First-principles data

We ran HSE06 on r2SCAN geometries on an O atom (neighbours Ga at 1.83 Å (which has 4 O), Zn at 1.95 Å (4 O), In at 2.06 Å (5 O); 2.53 Å from the defect) at an O vacancy (charge 0; the missing O was bonded to 1 In and 2 Zn; nearest metals Zn at 1.9 Å, In at 1.9 Å, Zn at 2.3 Å, Ga at 2.8 Å and Ga at 3.0 Å) in a-InGaZnO₄ (remark: such values missed their lab check; a learned potential made the glass) and found that its C_Q (e²qQ/h) of ¹⁷O is 5.88 MHz and its η (EFG) is 0.42.

We ran PBE0-D3(BJ)//ωB97X-D3(BJ) on the unimolecular decomposition of VBr₃(g) to VBr₂(g) and Br(g) (remark: not checked against measurements) and found that its 0 K bond dissociation energy is 2.86 eV.

When the gas-phase dissociative ionization e⁻ + AlMe(CF3) → Al(CF3)⁺ + CH3 + 2 e⁻ is calculated with B2GP-PLYP-D3(BJ)//ωB97X-D3(BJ) (remark: not checked against measurements), the thermochemical onset at 0 K is 10.44 eV.

When β-Ga2O3 (C2/m) with Zr on 8.33% of the Ga sites (3.2×10²¹ cm⁻³) (periodic array of neutral dopants, site beside 6 O, at the undoped r2SCAN lattice, no spin-orbit coupling) is calculated with r²SCAN (remark: not checked against measurements; one dopant per cell can't show mixed charge states), the ratio of free-electron concentration to dopant concentration is 1.

We ran r2SCAN+rVV10//rev-vdW-DF2 on the reaction Al(N(CH3)2)(CH3)2* → Al(N(CH3)2)(CH3)* + CH3* on Al-terminated Al3Ta(110) (remark: the same calculation in rev-vdW-DF2 missed its lab check; an earlier saddle may be higher; no saddle was found on the path; the top lies below the separated reactants or products) and found that its energy of the highest point on the proposed path relative to the adsorbed reactant is 0.01 eV and its apparent barrier along the proposed path, referenced to the gas-phase reactant is -2.18 eV.

When an unsupported 4-cation-layer slab model of the rutile (P42/mnm) GeO₂ (110) surface (2×1 cell, with 5 H2O taken up on each face per 36 Å² cell) is calculated with one-shot HSE06 on r2SCAN+rVV10 orbitals and geometries (remark: not checked against measurements; some molecules are loosely bound and turn easily; sensitive to the arrangement of H; the k-mesh can miss a band edge), the electron affinity measured from the bulk EC to the mean of the two surface vacuum levels is 2.75 eV.

When a free-standing HfO₂ slab (parent phase: polar orthorhombic Pca21, orientation: (011), cation layers: 8) (polar axis c, 1×2 cell, with 1 × (O²⁻ added on the positive face and O²⁻ taken off on the negative face) per 74 Å² cell) is calculated with LDA on r2SCAN+rVV10 geometries (remark: not checked against measurements; rough, as the bare film leaves this phase), the per-pair energy of adding charges to the surfaces of the bare film (negative means energetically favourable) is 2.079 eV.

We ran r2SCAN ΔSCF on r2SCAN+rVV10 geometries on a C atom (bonded to 2 H and 2 C; one of 2 alike) of intact adsorbed BuSH on pristine RuAl(110) (coverage 1.00 per nm²) (remark: not checked against measurements; at best metastable, as a reacted form is lower; the hole is probably overscreened in this small cell; a charge-transfer final state, so the main line may lie higher) and found that its core-level C 1s binding-energy shift (relative to C bonded to 2 H and 2 C in gaseous BuSH, 1.52 and 1.53 Å from its heavy neighbours, after adding the adsorbate-free surface's work function) is -0.51 eV and its final-state (screening) part of the C 1s shift (relative to C bonded to 2 H and 2 C in gaseous BuSH, 1.52 and 1.53 Å from its heavy neighbours, after adding the adsorbate-free surface's work function) is -1.65 eV.

When perovskite CaTiO3 with 1 Al for Ti and 1 F for O in 8 formula units (lowest arrangement found, stress-free, space group P1, pseudocubic axes a ≤ b ≤ c) is calculated with GGA-PBEsol (remark: the same calculation in r2SCAN+rVV10 missed its lab check; the cell is polar, so this may be a frozen ferroelectric's response), the a-axis soft-mode frequency is 93 cm^-1, the polar soft-mode frequency ωSM along b is 80 cm^-1, the soft-mode frequency ωs in the c direction is 80 cm^-1, the a-axis soft-mode contribution normalized to the a-axis ionic dielectric constant is 0.20, the relative weight of the soft mode in the phonon part of the permittivity (E ∥ b) is 0.29 and the relative weight of the soft mode in the phonon part of the permittivity (E ∥ c) is 0.13.

When gaseous RuF2Cl (name: chlorodifluororuthenium) is calculated with ωB97M-V//ωB97X-D3(BJ), the E(anion//anion) − E(anion//neutral) is -0.38 eV.

We ran RPBE on Mo on Al's site paired with one Al vacancy in AlMo₃ (No. 223) (remark: the same calculation in r2SCAN missed its lab check on diffusion in compounds) and found that its E_f,eff (300 °C, stoichiometric composition) is 4.14 eV.

We ran LAK on r2SCAN geometries on an O atom (bonded to 3 Ga; 3.38 Å from the defect) at interstitial H (charge +1; as a hydroxyl; nearest metals Ga at 2.3 Å, Ga at 2.4 Å, Ga at 2.5 Å, Ga at 2.7 Å and Ga at 3.1 Å) in a-Ga₂O₃ (remark: such values missed their lab check; a learned potential made the glass) and found that its C_Q (e²qQ/h) of ¹⁷O is 3.68 MHz.

When Pd at the Σ13 (320)[001] symmetric tilt grain boundary in fcc Cu (one solute atom per 0.69 nm²) is calculated with r²SCAN (remark: not checked against measurements), the segregation energy to the free surface, referenced to a substitutional solute in bulk Cu, without solute migration to another surface site after cleavage (negative favours segregation) is -0.08 eV.

When the gas-phase reaction Al(CH3)3 + SiH3NHSiH3 → Al(N(SiH3)2)(CH3)2 + CH4 (second reactant: a molecular model of an imide bridge; surface modeled: silicon nitride) is calculated with transition-state theory with Eckart tunneling on ωB97M-V//ωB97X-D3(BJ) (remark: not checked against measurements), the log10 of the high-pressure-limit rate constant (cm³ molecule⁻¹ s⁻¹) at 100 °C is -17.7, the log10 of the high-pressure-limit rate constant (cm³ molecule⁻¹ s⁻¹) at 200 °C is -17.2, the log10 of the high-pressure-limit rate constant (cm³ molecule⁻¹ s⁻¹) at 300 °C is -16.9 and the log10 of the high-pressure-limit rate constant (cm³ molecule⁻¹ s⁻¹) at 400 °C is -16.5.

When a single Rh adatom at an A step (with a square microfacet), with Mn in every second site of its edge, of Rh(111) is calculated with GGA-PBEsol (remark: the same calculation in r2SCAN+rVV10 missed its lab check on metal adatoms; the adatom is metastable, as it's lower once it enters or rearranges the surface; the added element's arrangement is assumed), the adatom binding energy at the foot of the step, relative to the free atom (negative if bound) is -6.273 eV.

When the gas-phase reaction BMe2Br → BMe2 + Br is calculated with a collision-limit estimate on ωB97M(2)//PBE0-D3(BJ) (remark: not checked against measurements), the log10 of the upper limit to the high-pressure-limit rate constant (s⁻¹) at 200 °C is -32.4, the log10 of the upper limit to the high-pressure-limit rate constant (s⁻¹) at 300 °C is -23.8 and the log10 of the upper limit to the high-pressure-limit rate constant (s⁻¹) at 400 °C is -17.7.

We ran RPBE//rev-vdW-DF2 on the reaction Si2H6* → 2 SiH3* on Mo/Si-terminated tetragonal MoSi2(110) (remark: an adsorbate has partly split; it probably has a faster way to split) and found that its reaction barrier measured from the adsorbed reactant is 0.44 eV.

We ran r2SCAN+rVV10 on rev-vdW-DF2 geometries on an ordered monolayer of the carboxylic acid C9H18O2 (R-COOH → RCOO* + ½ H2, R = octyl) on clean Au(111) (5.49 molecules per nm², 2 per cell) (remark: not checked against measurements; without the herringbone reconstruction) and found that its reaction energy per molecule relative to the uncoated surface and gas-phase molecules (negative = favorable) is -0.51 eV and its surface work function prior to functionalisation is 5.28 eV.

When the gas-phase ion-pair formation e⁻ + GaCl2(NEtMe) → GaCl(NEtMe)⁺ + Cl⁻ + e⁻ is calculated with ωB97M-V//ωB97X-D3(BJ) (remark: not checked against measurements), the thermochemical onset at 0 K is 7.68 eV.

When an isolated pair of neutral Cr and Se atoms (lowest electronic state found, relative to the separate atoms) is calculated with scalar-relativistic r2SCAN (remark: not checked against measurements), the interatomic potential energy U(r) at r = 0.25 Å is 8641.1 eV, the interatomic potential energy U(r) at r = 0.3 Å is 5639.2 eV, the interatomic potential energy U(r) at r = 0.35 Å is 3899.9 eV, the interatomic potential energy U(r) at r = 0.4 Å is 2661.0 eV, the interatomic potential energy U(r) at r = 0.45 Å is 1851.1 eV and the interatomic potential energy U(r) at r = 0.5 Å is 1328.4 eV.

When the etch step (*Si)(*SiH)2SiH + H2O(g) → (*Si)(*SiH)2Si(OH) + H2(g) (H2O replacing H) on (110)-oriented silicon in which every top surface atom carries one H atom (1.25 nm² cell) is calculated with HSE06-D3(BJ)//r2SCAN+rVV10 with a ωB97M-V cluster correction (remark: r2SCAN+rVV10 missed its lab check on barriers), the forward barrier from the adsorbed state is 1.68 eV, the TS energy relative to isolated reactants is 1.56 eV, the backward barrier from the surface-bound products is 2.17 eV and the largest forward energy span between any two states of the reaction profile, including desorption is 1.68 eV.

When an O atom (neighbours In at 2.07 Å (which has 5 O), In at 2.12 Å (6 O), In at 2.23 Å (5 O), In at 2.28 Å (5 O); 2.43 Å from the defect) at an O vacancy (charge +2; the missing O was bonded to 3 In; nearest metals In at 2.1 Å, In at 2.4 Å, In at 2.5 Å, Ga at 3.1 Å and Zn at 3.5 Å) in amorphous oxide with a metal composition of In:Ga:Zn = 5:1:3 is calculated with r2SCAN with a full core hole (remark: such values missed their lab check; a learned potential made the glass), the defect-induced shift of the same atom's O K-edge onset is -0.07 eV and the shift in the center of gravity of the O K-edge absorption relative to the same atom without the defect is 0.60 eV.

When the dissociation of adsorbed AlF₂ into adsorbed AlF and F on Mo(321) is calculated with rev-vdW-DF2, the transition-state Al–F bond length for the bond being broken is 2.27 Å, the magnitude of the imaginary frequency at the transition state in the rigid-slab approximation is 101 cm^-1, the net QTAIM charge on the adsorbate in the transition state is -0.29 e and the ZPVE correction to the forward barrier height is -0.02 eV.

When gaseous Co(SiCl3)⁻ (quartet, anion of: (trichlorosilyl)cobalt) is calculated with ωB97X-D3(BJ) (remark: a ground state's spin is unsure), the Hirshfeld partial charge on cobalt is -0.34 e, the Hirshfeld charge on the trichlorosilyl ligand is -0.66 e, the Hirshfeld ρs(Co) is 2.89 and the Hirshfeld spin population on the trichlorosilyl ligand is 0.11.

We ran r²SCAN on an O atom (neighbours Ga at 1.92 Å (which has 5 O), Zn at 1.98 Å (5 O), Zn at 1.98 Å (4 O), Ga at 2.14 Å (4 O); 2.7 Å from the defect) at an O vacancy (charge 0; the missing O was bonded to 1 In, 1 Ga and 2 Zn; nearest metals Ga at 1.7 Å, In at 1.9 Å, Zn at 2.0 Å, Zn at 2.6 Å and Ga at 2.8 Å) in amorphous In-Ga-Zn oxide (In:Ga:Zn = 2:1:3) (remark: not checked against measurements; a learned potential made the glass; it may ionize in a larger cell; with the core hole its sign may differ) and found that its initial-state ΔBE(O 1s) vs. the O mean in the defect-free film is 0.01 eV and its defect-induced initial-state shift in the O 1s binding energy of the same atom is 0.56 eV.

When the aqueous cleavage of the Si-O bond of Si(OH)2-O in the ring Si(OH)2O(SiH2O) (a cluster model of strained SiO2) by H3PO4 (3 further explicit waters, etchant at 1 mol/L, associative path) is calculated with ωB97M-V/SMD//B3LYP-D4 (remark: this method missed its lab check; the change with temperature is unreliable), the Gibbs free energy barrier at 80 °C (largest rise from the reactants or any preceding minimum) is 36.3 kJ/mol, the log10 of the pseudo-first-order Eyring rate constant per bond in s⁻¹ at 80 °C and 1 mol/L etchant is 7.5, the Gibbs free energy barrier at 160 °C (largest rise from the reactants or any preceding minimum) is 54.1 kJ/mol and the log10 of the pseudo-first-order Eyring rate constant per bond in s⁻¹ at 160 °C and 1 mol/L etchant is 6.4.

We ran optB88-vdW//r2SCAN+rVV10 on bis(cyclopentadienyl)ruthenium adsorbed on amorphous SiO2 with 4.1 OH per nm² (1.45 nm² cell) (remark: not checked against measurements; one patch of a glass that a learned potential made; the slab has a lower form) and found that its adsorption energy of the intact molecule, negative when bound is -1.16 eV.

When the reaction AlH2* + F* + H2(g) → AlH3* + HF(g) at a top Al atom (originally bonded to 5 F) on five-coordinate site of α-AlF₃(011̄2) (1.92 nm² cell) is calculated with HSE06-D3(BJ)//r2SCAN+rVV10 (remark: not checked against measurements), the reaction energy of the ligand's uptake is 2.10 eV.

When the 11 O atoms (those within 4 Å of the defect) at an O vacancy (charge +2; the missing O was bonded to 3 In and 1 Zn; nearest metals In at 2.1 Å, Zn at 2.5 Å, In at 2.6 Å, In at 2.6 Å and In at 3.5 Å) in amorphous In-Zn oxide (In:Zn = 1:1) is calculated with r²SCAN (remark: not checked against measurements; a learned potential made the glass; includes a lasting rearrangement of the glass; without the cell's charged background, about 0.2 eV higher per unit of positive charge), the mean initial-state O 1s core-level shift (CLS) in binding energy vs. the same atoms without the defect is -0.25 eV.

We ran ωB97M-V//ωB97X-D3(BJ) on gaseous CoOF (name: fluorooxocobalt) (remark: not checked against measurements) and found that its vertical electron affinity is 2.74 eV, its adiabatic electron affinity is 2.78 eV and its vertical detachment energy of the anion is 2.86 eV.

When H atom transfer from adsorbed CH₃N(CH₃)CH₂CHNCH₃ to the Si-terminated CoSi₂(111) surface, leaving CH₃N(CH₃)CH₂CNCH₃* is calculated with optB88-vdW//rev-vdW-DF2 (remark: not checked against measurements), the energy of reaction with all species adsorbed separately is -0.20 eV.

When the reaction N-SiHCl2* + NH3 → N-SiHCl(NH2)* + HCl (co-reactant's ligand exchange; following N-H* + SiHCl3 → N-SiHCl2* + HCl; the grafted Si is bonded to one NH of the surface) on β-Si3N4(0001) with 6.0 NH2 and 6.0 NH per nm² (1.50 nm² cell) is calculated with transition-state theory on ωB97M-V//r2SCAN+rVV10 (remark: r2SCAN+rVV10 missed its lab check on barriers; the products lie above the transition state), the common logarithm of the rate constant in s⁻¹ for the adsorbed reactant to cross the barrier at 300 °C is 10.7 and the common logarithm of the rate constant in s⁻¹ for the adsorbed reactant to cross the barrier at 400 °C is 11.2.